First-principles data

With DFT-r2SCAN, we obtain for a (110) slab of cubic MnFePdSi [#216] (8.2 Å thick layer) a net moment of 1.4 μB per atom.